compound & case & method & remark & result \\
\hline
Rh(111) bearing 1.0 terrace Br per nm² & etch step *RhBr2 + *Br → RhBr3(g) (the Rh is an adatom, and takes Br from the terrace), cell area 0.99 nm² & r2SCAN+rVV10 & not checked against measurements; a higher saddle may lie on the way; r2SCAN+rVV10's magnetism here may be an artefact; the open-shell product is less sure & maximum energy climb along the path through desorption, from any state to a later one 6.12 eV \\
bare GaAs(110) & O atom (bonded to H and C, and to Ga of the surface) of intact adsorbed MeOH, coverage 0.74 per nm² & r2SCAN+rVV10 & - & r(O-H) 0.98 Å; r(O-C) 1.44 Å; O–Ga bond length to the surface 2.09 Å; perpendicular height above the outermost heavy atom of the adsorbate-free substrate 1.0 Å \\
the reactant complex of the gas-phase abstraction AlH(CH3)2 + H → AlH(CH2)(CH3) + H2 & doublet & ωB97X-D3(BJ) & - & integrated spin density on the atoms of reactant 1 0.69 \\
a-InGaZnO$_4$ (low density, 5.53 g/cc) & Zn atom (neighbours O at 1.92, 2.03 and 2.06 Å; H at 1.66 Å; nearest metal Ga at 2.94 Å; 1.66 Å from the defect) at an O vacancy holding one H (charge +1; as H on metal; the missing O was bonded to 1 Ga and 2 Zn; nearest metals Ga at 1.7 Å, Zn at 2.0 Å, Ga at 3.0 Å, Zn at 3.1 Å and Ga at 3.7 Å) & r2SCAN ΔSCF & not checked against measurements; a learned potential made the glass; without the cell's charged background, about 0.2 eV higher per unit of positive charge & Zn 2p core-level shift (CLS) from the mean Zn binding energy in the pristine film 0.82 eV \\
bare Mo(110) surface & C atom (bonded to 2 H and 2 C; C-C 1.52 Å) of intact adsorbed BuNH2, at a coverage of 0.89/nm² & r2SCAN on r2SCAN+rVV10 geometries & - & Bader atomic charge q(C) in the electronic ground state 0.06 e \\
Yb substituting for Al at the 180° domain wall on (21$\bar{3}$0) in wurtzite AlN & IDB* model, kink interval 2½ cells, step mechanism: kink motion, charge: 0, wall area per defect: 82 Å² & r2SCAN on r2SCAN+rVV10 geometries & not checked against measurements & activation energy for the domain wall to step through the defect (easier direction) 0.823 eV; domain-wall step barrier through the defect, harder direction 0.849 eV; overall migration barrier of the domain wall past the defect in the easier direction 1.148 eV; ΔE$_{barrier}$ for the DW to pass the defect, overall, harder direction 1.164 eV; ΔE‡ for motion of the undefected domain wall, same area of wall 1.027 eV \\
amorphous In-Ga-Zn-O (In:Ga:Zn = 1:2:1) & O atom (bonded to 3 Ga at 1.88 to 1.89 Å), non-defective cell, melt-quench realization 2 & HSE06 on r2SCAN geometries & such values missed their lab check; a learned potential made the glass & C_Q (e²qQ/h) of ¹⁷O 6.02 MHz \\
pseudomorphic Ru/Ni(111) & - & PBEsol & the same calculation in r2SCAN+rVV10 missed its lab check on wetting; the program warned about an electronic state & energy cost per atom of growing monolayer 2 from strain-free bulk metal 0.68 eV; energy cost per atom of growing monolayer 3 from strain-free bulk metal 0.74 eV; energy cost per atom of placing the first monolayer in the second layer, with the substrate's top layer above it 0.00 eV \\
the aqueous cleavage of the B-N bond of B(OH)2-NHBH2 (a cluster model of boron nitride) by water (helped by H3PO4) & 3 further explicit waters, etchant at 1 mol/L, associative path & ωB97M-V/SMD//B3LYP-D4 & this method missed its lab check & Gibbs free energy of the reactant complex relative to the separated reactants at 25 °C 23.2 kJ/mol; free energy of the B–O bond-forming transition state TS1 relative to the isolated reactants at 25 °C 67.7 kJ/mol; ΔG of the first intermediate (adduct) vs. separated reactants at 25 °C 66.0 kJ/mol; Gibbs energy ΔG at 25 °C of transition state 2 (2 hydrogen transfers) referenced to infinitely separated reactants 85.2 kJ/mol; relative Gibbs energy of the adduct INT2 (25 °C, separated reactants as zero) 59.0 kJ/mol; relative Gibbs energy of the post-reaction complex (25 °C, separated reactants as zero) -10.9 kJ/mol \\
gaseous W(PF3) & name: (trifluorophosphine)tungsten & ωB97M-V//ωB97X-D3(BJ) & not checked against measurements; a ground state's spin is unsure; lacks the spin-orbit correction & first VDE of the corresponding monoanion 2.12 eV \\
gas-phase reaction SiMe3Et → SiMe3 + Et & - & a collision-limit estimate on ωB97M-V//PBE0-D3(BJ) & not checked against measurements & upper-bound log10 k(p→∞) at 200 °C, with k in s⁻¹ -21.8; upper-bound log10 k(p→∞) at 300 °C, with k in s⁻¹ -14.5; upper-bound log10 k(p→∞) at 400 °C, with k in s⁻¹ -9.5 \\
otherwise clean 2×1 surface of fully strained Si$_{0.5}$Ge$_{0.5}$(001) on Si, in-plane strain −2.0% & reaction SiH2* → SiH* + H* (decomposition of an adsorbed fragment; the group's H moves to a surface Si atom that is two bonds from its site) bridging the two atoms of one dimer (Si and Si), surface supercell of 2.36 nm² & rev-vdW-DF2//r2SCAN+rVV10 & r2SCAN+rVV10 missed its lab check on barriers; one random arrangement of the alloy & activation barrier 1.01 eV; E$_a$,rev 0.89 eV \\